First-principles data

calcium nitride fluoride in #166; PBEsol; formation energy -2.1 eV per atom
Nb2O5 in Ama2; PBEsol; formation energy -2.6 eV per atom; vs experiment: Nb2O5 (high-temperature form, P2/m): formation enthalpy -454 kcal/mol (298 K)
ordered Ga$_{0.25}$Al$_{0.75}$ in #65; r2SCAN+SOC; formation energy 0.0 eV per atom
B$_{2}$Al$_{4}$AsSb$_{5}$ in #156; PBEsol; formation energy 0.2 eV per atom
MgGa2Te3Se in P1; r²SCAN; formation energy -0.7 eV per atom
ordered Ge$_{0.5}$Si$_{0.5}$O$_{2}$ in #20; WC (remark: doubtful: it includes the strain energy of another functional's geometry); formation energy -2.2 eV per atom
LaScSi in #139; HSE06 (remark: doubtful: it includes the strain energy of another functional's geometry); formation energy -0.7 eV per atom
Sr$_{3}$Ag$_{2}$Mg$_{2}$P$_{4}$ in #164; r2SCAN+SOC; formation energy -1.0 eV per atom
Ti$_{2}$N$_{2}$O in #36; HSE06; formation energy -2.0 eV per atom
YW$_{2}$B$_{6}$ in #191; MACE-MPA-0 (machine-learned potential); formation energy -0.3 eV per atom
NaLi$_{2}$Sb in #38; r²SCAN; formation energy -0.6 eV per atom
lithium hexafluorotitanate in #162; PET-MAD-S 1.6+D3(BJ) (machine-learned potential); formation energy -3.5 eV per atom
WTi$_{3}$Si$_{4}$ in #25; r²SCAN; formation energy -0.4 eV per atom
Ba3PtAu2P3 in R32; PET-OMat-S (machine-learned potential); formation energy -0.9 eV per atom
TaNb2Cr2Mo in Cmmm; HSE06; formation energy 0.4 eV per atom
SiF3 in Fm-3m; PET-MAD-S 1.6 (machine-learned potential); formation energy -2.8 eV per atom